Calculated properties

reaction dmbd* + O* → CH3C(CH)C(CH2)CH3* + OH* on Ru(10-15), dmbd: 2,3-dimethylbutadiene
functional: RPBE//rev-vdW-DF2
remark: not checked against measurements
reaction energy for separately adsorbed reactants and products: 0.86 eV

(110)-oriented Mo with a (2×1) superstructure of O in threefold hollows (one O per two surface Mo atoms), reaction H2 → H* + H* (on the surface's metal atoms), 1.12 nm² cell
functional: rev-vdW-DF2//r2SCAN+rVV10
remark: not checked against measurements
ΔEr for forming the adsorbed products from the non-interacting reactants: -0.77 eV